Calculated properties

RPBE on r2SCAN+rVV10 geometries run on polar Pca2_1 HfO₂(001) slab between the (110) faces of two molybdenum electrodes shorted together, 8 cation planes thick, bcc Mo strained to fit the film, abrupt single-domain model, polarization counted from cubic fluorite, with 1/2 O added for each outermost cation at its top interface, at the top electrode (remark: the same calculation in r2SCAN+rVV10 missed its lab check; includes any change in the interface's bonding) finished: Φ_n(P away from electrode) − Φ_n(P toward electrode) = 0.08 eV
r2SCAN with HSE06 band edges run on beta-silicon nitride, B in an interstitial position, best-case growth conditions for incorporation, μ_B = -0.51 eV with the elemental standard state as zero (remark: a lower state may be missing; an unsure finite-size correction; not checked against measurements) finished: formation energy (charge -4, Fermi level at VBM) = 23.86 eV, formation energy (charge -5, Fermi level at VBM) = 29.74 eV
harmonic transition-state theory on optB88-vdW//rev-vdW-DF2 run on bond cleavage in HCOOH* to yield CHOH* and O* on Ir(211) with an acetylacetonate adlayer of 1.6 ligands nm⁻², 1.82 nm² cell, acac: acetylacetonate (remark: the same calculation in rev-vdW-DF2 missed its lab check on clean surfaces' barriers; the layer has a lower arrangement that the search missed; counts from the reactant's rearranged layer; the top may be too high, as its layer is in a higher form than the reactant's; the search may have missed a lower arrangement of the layer) finished: log10 of the backward rate constant in site⁻¹ s⁻¹ at 300 °C and unit coverages = 0.5
RPBE//rev-vdW-DF2 run on BH2 adsorbed on Mo(110) precovered with 6.2 I per nm², 1.12 nm² cell (remark: the same calculation in rev-vdW-DF2 missed its lab check on clean surfaces) finished: formation energy with BH₃(g) and H₂(g) as reference states = -1.17 eV, shift in adsorption energy vs. the clean surface (positive if weaker) = 0.88 eV
r2SCAN+rVV10 run on polar orthorhombic (Pca21) Hf0.5Zr0.5O2 with Gd on 12.5% of the cation sites and compensating vacancies on 3.12% of the O sites, clamped to the polar phase's (001) plane at -2% biaxial strain, in its own lowest orientation, one quasi-random Hf14Zr14Gd4O62 cell (remark: not checked against measurements) finished: energy relative to the polar orthorhombic Pca2_1 film = -24.4 meV per formula unit
r2SCAN+rVV10 run on GeSe (amorphous), reaction Ge-Ge + NH3 → Ge-NH2 + H-Ge of one molecule with one Ge-Ge bond, transition state at a representative Ge–Ge bond (2.47 Å), attacked Ge environment 2 Se + 2 Ge, leaving Ge environment 2 Se + 2 Ge at 91°, 102° and 151° to the bond (remark: a learned potential made the glass) finished: net Bader charge of the germanium atom under attack = 0.93 e, Bader charge on the leaving Ge atom = 0.65 e, Bader charge of the molecule-derived N = -1.30 e, partial charge (Bader) on the transferred H = 0.03 e
r2SCAN+rVV10 run on Ruddlesden-Popper Sr₅Ti₄O₁₃ supercell (2 f.u.) in which Hf replaces 1 of the Ti atoms, unstressed C2 phase (remark: not checked against measurements) finished: maximum displacement of oxygen atoms from their ideal sites = 0.39 Å
r2SCAN on HSE06 geometries run on HfZrO4 (Pc), F on O's site next to Sc on Hf's site, polar orthorhombic phase, Hf and Zr in alternate (001) planes, charge +1, spin 1/2, on the O site with 2 Hf and 1 Zr at a mean 2.11 Å, about C1 symmetry (remark: a lower, rearranged state exists) finished: total fluorine spin population = 0.00 electrons, total hafnium spin population = -0.01 electrons, total oxygen spin population = 1.05 electrons, total scandium spin population = -0.01 electrons, total zirconium spin population = -0.03 electrons
r2SCAN+rVV10 run on α-cristobalite SiO₂(101) slab bearing 4.9 single silanols (≡Si-OH) per square nanometer of surface, band of the O-H stretch of OH bonded to Si (one mode per cell) at the reacting site after the step O-H* + RuCpEt(CO)2 → O-Ru(C5H5)(CO)2* + C2H6, 1.6 nm² surface cell (remark: not checked against measurements; the product may have lower forms) finished: IR intensity per cell with the field normal to the surface = 6.0 km/mol
r²SCAN run on amorphous In-Ga-Zn oxide (In:Ga:Zn = 5:1:3), O atom (bonded to 1 In, 1 Ga and 1 Zn; 3.01 Å from the defect) at an O vacancy holding one H (charge -1; as H on metal; the missing O was bonded to 4 In; nearest metals In at 1.8 Å, In at 1.9 Å, In at 2.1 Å, In at 2.8 Å and Ga at 3.7 Å) (remark: not checked against measurements; a learned potential made the glass; it may ionize in a larger cell; metals trap two of the electrons, and in HSE06 such forms are almost never as stable as charge +1; without the cell's charged background, about 0.2 eV higher per unit of positive charge; with the core hole its sign may differ) finished: O 1s binding energy shift in the initial-state approximation, relative to the O mean in the pristine film = -0.54 eV, defect-induced initial-state shift in the O 1s binding energy of the same atom = -0.04 eV
optB88-vdW//rev-vdW-DF2 run on gas–solid reaction Ni(PF₃)₄(g) + Si₂Cl₆(g) + 3 H₂(g) -> NiSi₂(s) + 4 PF₃(g) + 6 HCl(g) (remark: this method missed its lab check, putting depositions too far uphill) finished: free energy change of the reaction at 400 °C, 1 bar of each gas = 0.13 eV
LAK on r2SCAN geometries run on a-InGaO (In:Ga = 1:5), Ga atom (bonded to 4 O; to 5 O without the defect; 3.80 Å from the defect) at interstitial H (charge -1; as a hydroxyl; nearest metals Ga at 2.6 Å, Ga at 2.7 Å, Ga at 2.8 Å, Ga at 2.9 Å and Ga at 3.0 Å) (remark: such values missed their lab check; a learned potential made the glass; metals trap two of the electrons, and in HSE06 such forms are almost never as stable as charge +1; includes a lasting rearrangement of the glass) finished: ⁷¹Ga quadrupolar coupling constant C_Q = 32.4 MHz
HSE06 on r2SCAN geometries run on a-InGaO (In:Ga = 1:1), O atom (bonded to 1 In and 2 Ga; to 2 In and 2 Ga without the defect; 3.15 Å from the defect) at interstitial H (charge +1; as a hydroxyl; nearest metals Ga at 2.3 Å, Ga at 2.5 Å, In at 2.7 Å, In at 2.8 Å and Ga at 3.3 Å) (remark: such values missed their lab check; a learned potential made the glass; includes a lasting rearrangement of the glass) finished: ¹⁷O quadrupolar coupling constant C_Q = -5.29 MHz
DD-r2SCAN run on rutile tin dioxide, defect pair of substitutional Nb on the Sn site and substitutional In on the Sn site, lowest-energy configuration for each charge state (remark: not checked against measurements) finished: relaxation volume in charge state 0 = 2.2 Å³, rate of change of formation energy with (001) in-plane biaxial tensile strain at charge 0 = -47 meV/%, strain derivative of the defect formation energy under uniaxial tension along [100], charge state 0 = -9 meV/%
LAK on r2SCAN geometries run on a-GaZnO (Ga:Zn = 5:1), Ga atom (bonded to 5 O; 3.36 Å from the defect) at an O vacancy holding one H (charge -1; as H on metal; the missing O was bonded to 3 Ga; nearest metals Ga at 1.6 Å, Ga at 2.1 Å, Ga at 2.2 Å, Zn at 3.2 Å and Ga at 3.6 Å) (remark: such values missed their lab check; a learned potential made the glass; metals trap two of the electrons) finished: ⁷¹Ga quadrupolar coupling constant C_Q = 11.3 MHz
HSE run on zinc-blende ZnS (F-43m), interstitial Ti (remark: a lower state may be missing; less sure for a partly filled d or f shell; a charge may not be stable; the host's gap may be too narrow; this method missed its lab check) finished: trap level E_t − E_v (4+/3+) = 0.06 eV, trap depth E_c − E_t (4+/3+) = 3.32 eV
HSE06 on r2SCAN geometries run on amorphous Ga-Zn oxide (Ga:Zn = 1:1), Ga atom (bonded to 4 O; 3.80 Å from the defect) at interstitial H (charge -1; as a hydroxyl; nearest metals Zn at 2.4 Å, Zn at 2.5 Å, Ga at 2.6 Å, Ga at 2.7 Å and Zn at 2.7 Å) (remark: such values missed their lab check; a learned potential made the glass; metals trap two of the electrons; includes a lasting rearrangement of the glass; the sign means little, as η is near 1) finished: ⁷¹Ga quadrupolar coupling constant C_Q = -18.0 MHz
LAK on r2SCAN geometries run on InGaZnO4 (R3m) with Se on 11.1% of the Ga sites (1.4×10²¹ cm⁻³), crystal with Ga and Zn in separate layers, periodic array of neutral dopants, at the undoped r2SCAN lattice, site symmetry m, no spin-orbit coupling (remark: not checked against measurements; another form is close in energy, and other methods may prefer it) finished: minority-spin VB edge shift (doped − undoped), lowest split level = -0.168 eV, minority-spin spectral weight of the lowest level of the split valence band edge = 7 %, doping-induced energy shift of the second-lowest VBM sublevel, minority spin = -0.004 eV, spectral weight of the second-lowest-energy component of the split valence band maximum in the minority-spin channel = 81 %
r²SCAN run on amorphous 3:1:1 indium-gallium-zinc oxide, O atom (bonded to 3 In and 1 Zn; 3.37 Å from the defect) at interstitial H (charge +1; as a hydroxyl; nearest metals In at 2.5 Å, Ga at 2.6 Å, In at 2.7 Å, In at 2.7 Å and In at 2.7 Å) (remark: not checked against measurements; a learned potential made the glass; without the cell's charged background, about 0.2 eV higher per unit of positive charge; with the core hole its sign may differ) finished: O 1s binding energy shift in the initial-state approximation, relative to the O mean in the pristine film = 0.15 eV, defect-induced initial-state shift in the O 1s binding energy of the same atom = 0.26 eV
HSE06 on r2SCAN+rVV10 geometries run on cation-deficient wurtzite Al₀.₇₅Sc₀.₂₅N with 2.08% of cation sites vacant to compensate O on 6.25% of anion sites, (0001) epitaxial film, -1% biaxial strain, alloy modeled by one Al₃₅Sc₁₂N₄₅O₃ SQS, polarization reversal of 48 formula units along the lowest path found without constraints finished: calculated bandgap (at the transition state) = 4.59 eV
optB86b-vdW on r2SCAN geometries run on molybdenum monocarbide (#187), substitutional vanadium on the Mo site, chemical potentials bounded by the elemental phases or spontaneous vacancy formation, competing compounds not considered (remark: not checked against measurements) finished: solution energy of V under Mo-rich conditions, relative to bulk V = 0.08 eV, solution energy of V under C-rich conditions, relative to bulk V = -0.37 eV
ωB97M-V/SMD//B3LYP-D4 with 12 explicit outer waters and a learned potential's vibrations run on aqueous conversion of [MoO2(C2HO4)2(H2O)] (octahedral, singlet, ligand bound by 3 carboxyl O, protonated at carboxyl O ×2) to [MoO2(C2HO4)2(H2O)2] (octahedral, singlet, ligand bound by 2 carboxyl O, protonated at carboxyl O ×2), balanced by liquid water; ligand, in any protonation state: oxalate (remark: not checked against measurements; unsure by about 10 kJ/mol) finished: standard Gibbs free energy change at 25 °C = 14.0 kJ mol⁻¹
rev-vdW-DF2 run on H2 adsorbed on Al/Ni-terminated NiAl(110) precovered with 14.9 H per nm², 0.94 nm² cell (remark: this method missed its lab check on clean surfaces) finished: adsorption energy E_ads (negative = bound) = -0.10 eV, shift in adsorption energy vs. the clean surface (positive if weaker) = -0.06 eV
HSE06 on r2SCAN geometries run on amorphous In-Ga-Zn oxide (In:Ga:Zn = 2:1:2), Ga atom (bonded to 5 O at 1.86 to 2.33 Å), defect-free, quenched sample 5 (remark: such values missed their lab check; a learned potential made the glass; the sign means little, as η is near 1) finished: ⁷¹Ga quadrupolar coupling constant C_Q = 16.1 MHz